DFT results

Cr on Hf's site in monoclinic HfO2 (P21/c) (net spin 1 μB at charge +1 and 2 μB at charge 0) was studied in HISS (remark: the carrier changes its orbital on the way; the host also self-traps holes; from an extrapolated curve; such barriers missed their lab check, and real ones can be far lower), where its classical hole-capture energy barrier from the crossing of the configuration-coordinate curves, initial charge 0 equals 0.05 eV.